First-principles data

When a 4-atom Sn nanocluster on a single-layer 1T-PtSe$_{2}$ nanosheet (adsorbed without reacting with the surface) is calculated with r2SCAN+rVV10 (remark: this method missed its lab check; the program warned about an electronic state), the E(heaped or upright) − E(flat-lying) is 0.42 eV.
We ran GGA-PBEsol on the step edge parallel to [1$\bar{1}$2] between (110) terraces of Ir (Fm$\bar{3}$m, #225) (no reconstruction, monolayer-high, from the (5 3 $\bar{1}$) vicinal surface with 4.4 Å wide terraces) (remark: the same calculation in r2SCAN+rVV10 missed its lab check) and found that its step formation energy E$_{step}$ per unit cell along the step is 345 meV and its step energy per unit length is 73.4 meV/Å.